DFT results

HfSe2 on Mo0.5W0.5Te2 was studied in HSE06 with r2SCAN's spin-orbit shift, where its computed energy gap of Mo0.5W0.5Te2 equals 1.286 eV and its computed energy gap of HfSe2 equals 1.132 eV.
TeO2 on GaS was studied in HSE06 with r2SCAN's spin-orbit shift, where its computed energy gap of GaS equals 3.297 eV and its computed energy gap of TeO2 equals 3.665 eV.
Within HSE06 with r2SCAN's spin-orbit shift, a HfSSe/WSe2 heterobilayer is found to have a computed energy gap of WSe2 of 1.720 eV and a computed energy gap of HfSSe of 1.411 eV.
a ZrS2/Mo0.75W0.25Te2 heterobilayer was studied in HSE06 with r2SCAN's spin-orbit shift (remark: unreliable, as it has next to no gap), where its computed energy gap of Mo0.75W0.25Te2 equals 1.328 eV and its computed energy gap of ZrS2 equals 1.981 eV.